Simulation summary

[HSE06-D3(BJ)//r2SCAN+rVV10] α-cristobalite SiO2(101) with 4.9 single silanols per nm², reaction O-H* + CoCl2(tmeda) → O-CoCl(tmeda)* + HCl (first ligand exchange; tmeda = tetramethylethylenediamine), 1.63 nm² cell (remark: r2SCAN+rVV10 missed its lab check on barriers; the saddle may be that of another motion): activation barrier (from the adsorbed state) = 1.13 eV, transition-state energy (relative to the separated reactants) = -0.19 eV, reverse barrier (from the adsorbed products) = 0.09 eV, overall barrier (largest rise from any state to a later one, desorption included) = 1.17 eV
[r2SCAN+rVV10] polar orthorhombic (Pca21) Hf0.5Zr0.5O2 with Sr on 6.25% of the cation sites and compensating vacancies on 3.12% of the O sites, clamped to the polar phase's (111) plane at +2% biaxial strain, in its own lowest orientation, one quasi-random Hf15Zr15Sr2O62 cell (remark: the best-oriented polar phase is strongly distorted): effective coordination number of O = 3.3, mean bond length of O = 2.141 Å
[DFT-HSE06] As vacancy near the Al2O3/Ga-terminated GaAs(001) interface, 1.7 Å into the GaAs from interface 1, the upper cation-terminated (001) face of GaAs against Al2O3, site bonded to 4 Ga (remark: one site in one model; the defect moves or rebonds away from this site): net spin moment (charge state +2) = 1 μB, shortest distance across the vacancy, Ga-Ga (charge state +2) = 2.40 Å, largest Hirshfeld spin of one atom, on Ga (charge state +2) = 0.19 μB
[DFT-r2SCAN] gallium(III) phosphide [F-43m], Ga-site As at the 30° P-core Shockley partial, Burgers vector 1/6⟨112⟩, line along ⟨110⟩, glide plane (111), core structure: glide set, with its core atoms paired along the line, one defect per 15.4 Å of line (remark: not checked against measurements): transition level above the bulk valence band (+2/+1, in the bulk) = 0.43 eV, transition level above the bulk valence band (+1/0, in the bulk) = 0.87 eV